Calculated properties

Q: What does r2SCAN meta-GGA give for YNiPdGe$_2$ (space group I-4m2)?
A: The Pd-site V$_{zz}$ is 1.76 ×10²¹ V/m², the Pd-site field-gradient asymmetry parameter is 0.00, the size of the Pd NMR quadrupolar coupling C$_Q$ is 28.0 MHz, the highest-frequency Pd NQR line is 8.41 MHz, the Ge-site V$_{zz}$ is 5.84 ×10²¹ V/m² and the Ge-site field-gradient asymmetry parameter is 0.11.

Task: estimate the r2SCAN meta-GGA result for Cr$_2$RuSe$_4$ (space group P-1).
Answer: number of 3d electrons per chromium atom in filled states 4.9, normalized first moment of the occupied Cr 3d projected density of states about the VBM -2.44 eV, number of 4d electrons per ruthenium atom in filled states 7.0, normalized first moment of the occupied Ru 4d projected density of states about the VBM -3.00 eV, number of 4p electrons per selenium atom in filled states 4.4 and normalized first moment of the occupied Se 4p projected density of states about the VBM -3.38 eV

Task: estimate the r²SCAN+rVV10 result for C7H9Cl2GaN (space group C2/m).
Answer: cell volume per atom 11.7 Å^3/atom

Task: estimate the r2SCAN meta-GGA result for Ca$_2$MnRh$_4$Ge$_3$ (space group P-4m2).
Answer: number of 3d electrons per manganese atom in filled states 5.5, occupied Mn 3d band centre relative to E$_F$ -3.03 eV, number of 4d electrons per rhodium atom in filled states 8.5, occupied Rh 4d band centre relative to E$_F$ -2.80 eV, number of 4s electrons per germanium atom in filled states 1.5 and occupied Ge 4s band centre relative to E$_F$ -9.33 eV

Task: estimate the r2SCAN meta-GGA result for Th2Pt4BeSi3 (space group P-4m2).
Answer: ħω_p 3.78 eV, √⟨v_F²⟩ 4.22 ×10⁵ m/s, ρλ 15.3 ×10⁻¹⁶ Ω m², ħω_p,min 2.56 eV, largest intraband plasma frequency 4.26 eV and electrical resistivity times electron mean free path (ρ·λ) for transport along the best axis 12.1 ×10⁻¹⁶ Ω m²

Q: What does r2SCAN meta-GGA give for Hf$_3$PdAu$_2$Al$_3$ (space group P-62m)?
A: The PDOS(E$_F$) of hafnium 5d orbitals per eV per atom of Hf is 0.47, the PDOS(E$_F$) of palladium 4d orbitals per eV per atom of Pd is 0.095, the PDOS(E$_F$) of gold 5d orbitals per eV per atom of Au is 0.075 and the PDOS(E$_F$) of aluminum 3p orbitals per eV per atom of Al is 0.19.

Q: What does r2SCAN meta-GGA give for ordered ScAs$_{0.5}$P$_{0.5}$ (space group P4/mmm)?
A: The PDOS(E$_F$) of scandium 3d orbitals per eV per atom of Sc is 0.13, the PDOS(E$_F$) of arsenic 4s orbitals per eV per atom of As is 0.00, the PDOS(E$_F$) of arsenic 4p orbitals per eV per atom of As is 0.081 and the PDOS(E$_F$) of phosphorus 3p orbitals per eV per atom of P is 0.081.

Task: estimate the r2SCAN meta-GGA result for PtCu4Zn3 (space group Pmma).
Answer: imaginary part of the interband dielectric function at 3 eV 7.8 and imaginary part of the interband dielectric function at 5 eV 7.2

Q: What does r²SCAN+rVV10 give for plutonium tetrachloride (PuCl$_4$) (space group P2/c)?
A: The net spin moment is 0.80 μ_B/atom.

Q: What does r2SCAN meta-GGA give for Sr$_8$Au$_2$In (space group C2/m)?
A: The cell volume per atom is 39.7 Å^3/atom.

Task: estimate the r²SCAN+rVV10 result for C$_{12}$H$_{10}$Br$_2$HgN$_2$ (space group P-1).
Answer: convex hull distance ΔE$_{hull}$ 246 meV/atom, crystal binding energy relative to isolated atoms 4.83 eV atom⁻¹, calculated density 2.85 g cm⁻³ and ΔE$_f$ with SOC -0.044 eV atom⁻¹

Q: What does r²SCAN shifted to the HSE06 gap give for TlGaTeO6 (space group P-31c)?
A: The real part of the refractive index at 589 nm with the electric field perpendicular to c is 2.19 and the RI at 589 nm (along c) is 2.23.

Q: What does r2SCAN meta-GGA give for IrAuZn$_2$ (space group Cmmm)?
A: The ħω_p is 6.32 eV, the √⟨v_F²⟩ is 10.2 ×10⁵ m/s, the ρλ is 12.7 ×10⁻¹⁶ Ω m², the ħω_p,min is 4.55 eV, the largest intraband plasma frequency is 7.64 eV and the electrical resistivity times electron mean free path (ρ·λ) for transport along the best axis is 8.60 ×10⁻¹⁶ Ω m².

Q: What does r2SCAN meta-GGA give for CaMnOSe (space group Pnma)?
A: The electron effective mass along [001] is 0.50 m_0, the electron effective mass m$_e$* along the a direction is 0.59 m_0 and the electron effective mass along b is 0.67 m_0.

Task: estimate the r2SCAN meta-GGA result for YZr$_5$Al$_3$ (space group P6$_3$/mcm).
Answer: position of the reflectivity dip 620 nm and R$_{min}$ at the reflectivity dip 49 %

Task: estimate the r2SCAN meta-GGA result for Pt$_5$AlSi (space group P4/mmm).
Answer: ħω_p 4.45 eV, √⟨v_F²⟩ 5.19 ×10⁵ m/s, ρλ 14.2 ×10⁻¹⁶ Ω m², ħω_p,min 4.17 eV, largest intraband plasma frequency 4.58 eV and electrical resistivity times electron mean free path (ρ·λ) for transport along the best axis 13.7 ×10⁻¹⁶ Ω m²

Q: What does r2SCAN meta-GGA give for Rh$_2$HfIn (space group I4/mmm) (remark: metallic, and in good metals electrons carry most of the heat)?
A: The ratio of bulk to shear moduli (K/G) is 2.33, the longitudinal wave velocity is 4.91 km s⁻¹, the transverse acoustic velocity is 2.57 km s⁻¹, the average sound speed v$_{avg}$ is 2.87 km s⁻¹, the θ$_D$ is 335 K and the minimum lattice thermal conductivity κ$_{min}$ is 0.86 W m⁻¹ K⁻¹.

Task: estimate the r²SCAN shifted to the HSE06 gap result for Sr$_6$YRh(BO$_3$)$_6$ (space group R-3).
Answer: threshold energy for direct absorption of 1 per micrometer 4.53 eV, calculated offset of the absorption onset above the band gap 0.13 eV, threshold energy for direct absorption of 10 per micrometer 5.43 eV, optical absorption coefficient for vertical transitions at a wavelength of 589 nm 0.00 per μm and ideal solar cell efficiency for a 0.5 μm thick absorber with direct absorption only 0.0 %

Task: estimate the r2SCAN meta-GGA result for gallium arsenate (GaAsO$_4$) (space group C222$_1$).
Answer: C11 31.1 GPa, C12 13.7 GPa, C13 8.5 GPa, C22 33.3 GPa, C23 10.5 GPa and C33 38.1 GPa

Task: estimate the r²SCAN+rVV10 result for Cs$_3$Ac$_2$ScS$_6$ (space group C2/m).
Answer: Sc-site V$_{zz}$ 0.32 ×10²¹ V/m², Sc-site field-gradient asymmetry parameter 0.55, size of the Sc NMR quadrupolar coupling C$_Q$ 1.72 MHz, highest-frequency Sc NQR line 0.358 MHz, Ac-site V$_{zz}$ 20.0 ×10²¹ V/m² and Ac-site field-gradient asymmetry parameter 0.05

Task: estimate the r2SCAN meta-GGA result for Sc$_6$Sn$_2$Si (space group P-62m).
Answer: Sn-site V$_{zz}$ 7.38 ×10²¹ V/m², Sn-site field-gradient asymmetry parameter 0.00, Si-site V$_{zz}$ -2.75 ×10²¹ V/m² and Si-site field-gradient asymmetry parameter 0.00

Q: What does r2SCAN meta-GGA give for La$_4$Zn$_2$In (space group R-3m)?
A: The cell volume per atom is 29.8 Å^3/atom.

Task: estimate the r²SCAN+U+rVV10 result for AuVI$_6$ (space group C2/m).
Answer: avg. Bader vol. (Au) 22.9 Å³, avg. Bader vol. (V) 11.7 Å³ and avg. Bader vol. (I) 41.5 Å³

Task: estimate the r2SCAN meta-GGA result for Ca$_2$Zn$_3$In$_5$ (space group Ibam).
Answer: d$_{NN}$(Zn–In) 2.58 angstrom and d$_{NN}$(Ca–In) 3.29 angstrom